Simulation summary

Formula  Space group  System  Theory  Electron effective mass m* [m_0]
Cs4SnGeCl12  R-3m  -  DFT-r2SCAN  0.69
indium oxybromide  Pmmn  2D sheet, layer number N = 1  PBE+D3(BJ)  0.36
MgPbO2  P4mm  2D sheet, N = 2 layers  rev-vdW-DF2  0.40
NaLiPtH4  I-4m2  -  DFT-r2SCAN  0.55